Crystal & Space group & System & Method & Remark & ΔE$_{seg}$ (site adjacent to the fault plane, nearest position, negative = segregation favored) [eV] & Minimum segregation energy among sites near the fault, negative if attractive [eV] \\
\hline
Ru & P6$_{3}$/mmc & Li_Ru at the (0001) I1 stacking fault & PBEsol on r²SCAN geometries & not checked against measurements; the reference site may not be converged & -0.204 & -0.202 \\